First-principles data

Q: What does GGA-PBEsol give for VAlO3 [P63/mmc] (spins up-up-down-down)?
A: The magnetic moment per atom is 0.00 μB per atom.

Task: estimate the PBEsol+SOC result for tetragonal AlPu [P4/mmm, No. 123].
Answer: magnetic moment per atom 2.31 μB per atom

Task: estimate the HSE result for monoclinic Co<sub>3</sub>FeMnNi<sub>2</sub>Pt [P2/m, No. 10] ((001)-plane biaxial strain: +1.2%).
Answer: magnetic moment per atom 1.82 μB per atom

Q: What does GGA-PBEsol give for tetragonal Bi<sub>2</sub>MnSr [I-4m2, No. 119] (P = 1.5 GPa)?
A: The magnetic moment per atom is 0.00 μB per atom.

Q: What does vdW-DF-cx give for tetragonal Ir<sub>2</sub>NpSi<sub>2</sub> [P4/nmm, No. 129] (remark: not the ground state)?
A: The magnetic moment per atom is 0.68 μB per atom.

Task: estimate the PBEsol+SOC result for tetragonal MgMnSe<sub>2</sub> [P-4m2, No. 115] ((001) in-plane biaxial strain of +2%, no out-of-plane cell relaxation).
Answer: magnetic moment per atom 1.25 μB per atom

Task: estimate the GGA-PBEsol result for tetragonal Ni<sub>2</sub>PdZn [P4/mmm, No. 123] (fixed PdNi<sub>2</sub>Al cell).
Answer: magnetic moment per atom 0.27 μB per atom

Q: What does PBEsol+U+SOC give for trigonal Br<sub>6</sub>CrMgRb [P312, No. 149]?
A: The magnetic moment per atom is 0.33 μB per atom.

Task: estimate the r2SCAN+SOC result for tetragonal BIn<sub>2</sub>LaMn<sub>2</sub> [P4/mmm, No. 123].
Answer: magnetic moment per atom 0.92 μB per atom

Task: estimate the rev-vdW-DF2 result for cubic S<sub>2</sub>V [Pa-3, No. 205].
Answer: magnetic moment per atom 1.00 μB per atom

Q: What does rMGGAC give for tetragonal H<sub>6</sub>KMnNa [I-4m2, No. 119]?
A: The magnetic moment per atom is 0.33 μB per atom.

Task: estimate the r²SCAN result for monoclinic AgCr<sub>3</sub>Se<sub>8</sub> [C2/m, No. 12] (ferromagnetic (010) planes stacked antiferromagnetically).
Answer: magnetic moment per atom 0.00 μB per atom

Q: What does DFT-LDA give for cubic PuTl<sub>3</sub> [Pm-3m, No. 221] ((111)-plane biaxial strain: +4.5%)?
A: The magnetic moment per atom is 0.00 μB per atom.

Q: What does r2SCAN+rVV10 give for orthorhombic Hf<sub>4</sub>TiV [Amm2, No. 38]?
A: The magnetic moment per atom is 0.51 μB per atom.

Q: What does HSE give for tetragonal CaFe<sub>2</sub>O<sub>5</sub>Y [P4/mmm, No. 123] (fixed BaYFe<sub>2</sub>O<sub>5</sub> cell)?
A: The magnetic moment per atom is 1.00 μB per atom.

Task: estimate the r²SCAN result for rhombohedral Co<sub>4</sub>MnTe<sub>6</sub> [R-3, No. 148] ((0001)-plane biaxial strain: -3%) (remark: not the ground state).
Answer: magnetic moment per atom 0.65 μB per atom

Task: estimate the rev-vdW-DF2 result for trigonal ordered MoVS<sub>0.5</sub>Te<sub>3.5</sub> [P3m1, No. 156] (uniaxial [0001] strain of +0.5%).
Answer: magnetic moment per atom 0.13 μB per atom

Q: What does v2-sregTM give for tetragonal ordered W<sub>1.5</sub>Mo<sub>0.5</sub>CuCo<sub>5</sub> [P4/mmm, No. 123]?
A: The magnetic moment per atom is 0.25 μB per atom.

Q: What does TASK give for lanthanum chromium oxide (LaCrO4) [I41/a, #88] (alternating spin-up and spin-down (001) planes)?
A: The magnetic moment per atom is 0.00 μB per atom.

Task: estimate the OFR2 result for hexagonal Co<sub>3</sub>Si [P6<sub>3</sub>/mmc, No. 194].
Answer: magnetic moment per atom 0.81 μB per atom

Task: estimate the LDA (VWN) result for tetragonal LuNOV [P4/mmm, No. 123].
Answer: magnetic moment per atom 0.00 μB per atom

Q: What does SOGGA give for rock-salt CoO [Fm-3m] (+0.8% biaxial strain in the (110) plane) (remark: not the ground state)?
A: The magnetic moment per atom is 1.34 μB per atom.

Q: What does HSE give for tetragonal Co<sub>3</sub>Ni<sub>5</sub> [P4/mmm, No. 123] (fixed Co<sub>3</sub>Cu<sub>5</sub> cell)?
A: The magnetic moment per atom is 1.17 μB per atom.

Task: estimate the DFT-LDA result for tetragonal CuFe<sub>3</sub>Pt<sub>12</sub> [P4/mmm, No. 123] (remark: not the ground state).
Answer: magnetic moment per atom 0.76 μB per atom